rev-vdW-DF2 run on H2 on Al/Co-terminated CoAl(110) with 3.3 preadsorbed N(CH3)2 per nm², periodic surface cell of 0.91 square nanometres finished: adsorbate net charge from Bader charge analysis = -0.02 e, ΔWF on adsorption = 0.00 eV, highest harmonic wavenumber of the adsorbate = 4208 cm-1